Simulation summary

crystal	symmetry	system	method	remark	surface energy γ [J/m2]
Zr4PdAu	P4/mmm	(110) surface, 7.0 Å film	DFT-r2SCAN	-	1.9
LaZnAl	No. 44	(100)-oriented surface, 4.6 Å thick film	DFT-r2SCAN	-	1.2
Ag<sub>3</sub>Al	No. 12	(100)-oriented surface, 8.0 Å thick film	DFT-HSE06	doubtful: it includes the strain energy of another functional's geometry	1.0
NbV<sub>4</sub>Pt<sub>5</sub>	No. 123	(110)-oriented surface, 7.6 Å thick film	DFT-r2SCAN	-	2.8
MoPt<sub>2</sub>Si<sub>2</sub>Ge	No. 26	(110)-oriented surface, 9.8 Å thick film	TM	doubtful: it includes the strain energy of another functional's geometry	2.2
Fe<sub>9</sub>Ge	No. 12	(010)-oriented surface, 6.0 Å thick film	DFT-r2SCAN	-	2.3
La2RhAs2	P63/mmc	(11-20) surface, 8.5 Å film	PET-MAD-S 1.6 (machine-learned potential)	-	1.1
Cs2Al2P2S	C2/m	(010) surface, 4.0 Å film	PET-OMAD-S (machine-learned potential)	-	0.4